DFT results

When InVO4 in I41/a is calculated with GLLB-SC, the directionally averaged hole effective mass (harmonic mean) is 2.037 m_0. When Nb₃SeS in Cmcm is calculated with PET-OMAD-S (machine-learned potential) (remark: doubtful: it includes the strain energy of another functional's geometry), the formation energy from the elements is -0.77 eV/atom. We ran rSCAN on CaNi₃SiGe₃O₁₂ in R3̄ (remark: doubtful: it includes the strain energy of another functional's geometry) and found that its formation energy from the elements is -1.91 eV/atom. When LuZrBi in P4/nmm is calculated with PBEsol+U, the electronic density of states near the Fermi level (within about 0.2 eV) is 0.836 states/eV per atom. We ran HSE06+BSE on ZnV₂O₆ in C2 and found that its binding energy of the lowest Q = 0 exciton is 1.220 eV, its lowest bright exciton energy is 3.012 eV, its threshold energy for strong absorption (10 per micrometer) is 3.399 eV, its reflectivity at 589 nm is 14.68 % and its 589 nm refractive index is 2.242. When Ca2MgTl4Al2 in P1 is calculated with PET-OMAD-S (machine-learned potential), the average volume per atom is 24.6 Å^3/atom. We ran r2SCAN on CoPtZnO₄ in Imma and found that its average volume per atom is 11.1 Å^3/atom. We ran rVV10 on C₆H₁₈F₂N₂Pd in C2/m and found that its formation energy from the elements is -0.40 eV/atom.